Formula, Symmetry, Case, Functional, Remark, Result
Mo2Fe, Fmmm, "(001) surface, 19.3 Å film", PBE, -, average nearest-neighbor distance ⟨dNN⟩ 2.599 angstrom; film thickness measured between the outermost atomic centers 17.02 angstrom; shortest nearest-neighbor distance 2.578 angstrom
Hf2S (10-10) surface, No. 194, thickness t = 8.8 Å, PBE, -, average nearest-neighbor distance ⟨dNN⟩ 2.575 angstrom; film thickness measured between the outermost atomic centers 7.561 angstrom; shortest nearest-neighbor distance 2.526 angstrom
TiInF4 (110) surface, No. 215, thickness t = 7.3 Å, PBE, "doubtful: the cells may differ in a second way, such as a distortion that only some of them made, so their differences needn't come from the stated change", average nearest-neighbor distance ⟨dNN⟩ 1.961 angstrom; shortest nearest-neighbor distance 1.813 angstrom
In2CO (11-20) surface, No. 187, thickness t = 5.8 Å, PBEsol, -, average nearest-neighbor distance ⟨dNN⟩ 2.175 angstrom; film thickness measured between the outermost atomic centers 4.215 angstrom; shortest nearest-neighbor distance 2.135 angstrom
Ga3NO3, P63/m, "(0001) surface, 7.8 Å film", PBEsol, -, average nearest-neighbor distance ⟨dNN⟩ 1.814 angstrom; film thickness measured between the outermost atomic centers 7.080 angstrom; shortest nearest-neighbor distance 1.746 angstrom
monoclinic TaLaO4 (001) surface, -, thickness t = 11.4 Å, LDA, -, average nearest-neighbor distance ⟨dNN⟩ 1.979 angstrom; film thickness measured between the outermost atomic centers 10.64 angstrom; shortest nearest-neighbor distance 1.841 angstrom
WCoP (001) surface, No. 62, thickness t = 13.4 Å, PBEsol, -, average nearest-neighbor distance ⟨dNN⟩ 2.240 angstrom; film thickness measured between the outermost atomic centers 12.10 angstrom; shortest nearest-neighbor distance 2.145 angstrom
CsCl-type AgLi (110) surface, No. 221, thickness t = 4.4 Å, PBEsol, -, average nearest-neighbor distance ⟨dNN⟩ 2.735 angstrom; film thickness measured between the outermost atomic centers 2.834 angstrom; shortest nearest-neighbor distance 2.735 angstrom
SbGaSe2Te, R3m, "sheet, 2 layers", PBE+D3(BJ), -, average nearest-neighbor distance ⟨dNN⟩ 2.759 angstrom; thickness d from the bottommost to the topmost atom 16.08 angstrom; mean layer spacing 9.461 angstrom
ZnCdMg2S4 (11-20) surface, No. 166, thickness t = 9.2 Å, PBEsol, -, average nearest-neighbor distance ⟨dNN⟩ 2.438 angstrom; film thickness measured between the outermost atomic centers 7.846 angstrom; shortest nearest-neighbor distance 2.274 angstrom
Sb4Se3Te3, No. 6, "2D slab, number of layers: 1", PBE+D3(BJ), -, average nearest-neighbor distance ⟨dNN⟩ 2.911 angstrom; thickness d from the bottommost to the topmost atom 7.303 angstrom; unit-cell edge length a 4.119 angstrom; b-axis length 7.125 angstrom
TiTaWMo, Cmm2, "(010) surface, 9.1 Å film", LDA, -, average nearest-neighbor distance ⟨dNN⟩ 2.665 angstrom; film thickness measured between the outermost atomic centers 6.806 angstrom; shortest nearest-neighbor distance 2.635 angstrom
Sn4Au, -, "slab model of the (001) surface, roughly 10 Å in thickness, outermost Sn sites occupied by Sb", PBE, -, average nearest-neighbor distance ⟨dNN⟩ 2.840 angstrom; thickness d from the bottommost to the topmost atom 8.741 angstrom; distance from a substituted site to the nearest host atom in the film 2.758 angstrom
PtNi (10-10) surface, No. 166, thickness t = 3.9 Å, PBEsol, -, average nearest-neighbor distance ⟨dNN⟩ 2.474 angstrom; film thickness measured between the outermost atomic centers 2.813 angstrom; shortest nearest-neighbor distance 2.379 angstrom
hexagonal GaInO3 (10-10) surface, No. 194, thickness t = 8.6 Å, PBEsol, -, average nearest-neighbor distance ⟨dNN⟩ 1.966 angstrom; film thickness measured between the outermost atomic centers 7.830 angstrom; shortest nearest-neighbor distance 1.827 angstrom
alpha-PbMgNa2 (10-10) surface, -, thickness t = 13.4 Å, PBE, -, average nearest-neighbor distance ⟨dNN⟩ 3.108 angstrom; film thickness measured between the outermost atomic centers 12.06 angstrom; shortest nearest-neighbor distance 2.916 angstrom
zinc-blende GaN, F-43m, "(110) surface, 8.0 Å film", r2SCAN, -, average nearest-neighbor distance ⟨dNN⟩ 1.899 angstrom; film thickness measured between the outermost atomic centers 6.407 angstrom; shortest nearest-neighbor distance 1.840 angstrom
Si2CGe (110) surface, No. 122, thickness t = 3.5 Å, r2SCAN, -, average nearest-neighbor distance ⟨dNN⟩ 1.920 angstrom; film thickness measured between the outermost atomic centers 3.005 angstrom; shortest nearest-neighbor distance 1.768 angstrom
Nb3CN2, P-6m2, "(11-20) surface, 6.0 Å film", PBE, -, average nearest-neighbor distance ⟨dNN⟩ 2.111 angstrom; film thickness measured between the outermost atomic centers 4.306 angstrom; shortest nearest-neighbor distance 2.032 angstrom
Fe2Cr, -, "slab model of the (10-10) surface, thickness ≈ 10 Å, indexed as {211} in the underlying cubic cell, Mn substituted for the outermost Fe", PBEsol, doubtful, average nearest-neighbor distance ⟨dNN⟩ 2.398 angstrom; thickness d from the bottommost to the topmost atom 9.068 angstrom; distance from a substituted site to the nearest host atom in the film 2.394 angstrom
VTaO5 (010) surface, No. 11, thickness t = 5.6 Å, PBE, -, average nearest-neighbor distance ⟨dNN⟩ 1.775 angstrom; film thickness measured between the outermost atomic centers 5.537 angstrom; shortest nearest-neighbor distance 1.587 angstrom
Ag2O, -, "(111) film, about 11 Å thick, with Se for the outermost O", PBEsol, -, average nearest-neighbor distance ⟨dNN⟩ 2.095 angstrom; thickness d from the bottommost to the topmost atom 11.09 angstrom; distance from a substituted site to the nearest host atom in the film 2.420 angstrom
monoclinic GaTe, No. 12, "2D slab, layer count 2", PBE+D3(BJ), -, average nearest-neighbor distance ⟨dNN⟩ 2.557 angstrom; thickness d from the bottommost to the topmost atom 12.58 angstrom; mean layer spacing 7.133 angstrom
MoCaS2Cl (100) surface, No. 119, thickness t = 3.8 Å, LDA, -, average nearest-neighbor distance ⟨dNN⟩ 2.322 angstrom; film thickness measured between the outermost atomic centers 4.962 angstrom; shortest nearest-neighbor distance 2.164 angstrom
layered hexagonal AlN (10-10) surface, -, thickness t = 11.4 Å, r2SCAN, -, average nearest-neighbor distance ⟨dNN⟩ 1.884 angstrom; film thickness measured between the outermost atomic centers 9.553 angstrom; shortest nearest-neighbor distance 1.856 angstrom
NiCoRu2 (110) surface, No. 47, thickness t = 8.4 Å, PBEsol, -, average nearest-neighbor distance ⟨dNN⟩ 2.481 angstrom; film thickness measured between the outermost atomic centers 6.267 angstrom; shortest nearest-neighbor distance 2.451 angstrom
TiZrN2 (110) surface, No. 123, thickness t = 4.4 Å, PBEsol, -, average nearest-neighbor distance ⟨dNN⟩ 2.102 angstrom; film thickness measured between the outermost atomic centers 2.237 angstrom; shortest nearest-neighbor distance 2.052 angstrom
Hf2P3I3, No. 6, "2D slab, number of layers: 1", PBE+D3(BJ), "doubtful: the cells may differ in a second way, such as a distortion that only some of them made, so their differences needn't come from the stated change", average nearest-neighbor distance ⟨dNN⟩ 2.630 angstrom
MoWS4, No. 51, "2D slab, number of layers: 1", PBE+D3(BJ), -, average nearest-neighbor distance ⟨dNN⟩ 2.405 angstrom; thickness d from the bottommost to the topmost atom 3.145 angstrom; unit-cell edge length a 3.156 angstrom; b-axis length 5.467 angstrom
ZrHfSe4, No. 11, "2D slab, layer count 2", PBE+D3(BJ), -, average nearest-neighbor distance ⟨dNN⟩ 2.674 angstrom; thickness d from the bottommost to the topmost atom 9.262 angstrom; mean layer spacing 6.074 angstrom
Sn2S2SeTe, Cm, "sheet, 2 layers", rVV10, -, average nearest-neighbor distance ⟨dNN⟩ 2.714 angstrom; thickness d from the bottommost to the topmost atom 9.691 angstrom; mean layer spacing 6.248 angstrom
CoCuSi2, Pmn21, "(010) surface, 10.3 Å film", PBEsol, -, average nearest-neighbor distance ⟨dNN⟩ 2.289 angstrom; film thickness measured between the outermost atomic centers 9.137 angstrom; shortest nearest-neighbor distance 2.231 angstrom